clean Mo(110), surface Mo atom (bonded to 10 Mo, and to O of the adsorbate; 0.1 Å above the adsorbate-free surface's top heavy atom) beside intact adsorbed COS, coverage 0.89 per nm² by r2SCAN ΔSCF on r2SCAN+rVV10 geometries (remark: its lab check passed, but had no case like this; partly dissociated, with a bond stretched by over 18%; at best metastable, as a reacted form is lower) → Mo 3d5/2 binding energy (referenced to the Fermi level, calibrated to one measured line) 227.88 eV, Mo 3d5/2 core-level shift with respect to the substrate line -0.02 eV, Mo 3d5/2 core-level shift excluding final-state screening, relative to the same line of the substrate 0.12 eV, final-state relaxation term in BE(Mo 3d5/2) − BE(substrate Mo 3d5/2) -0.14 eV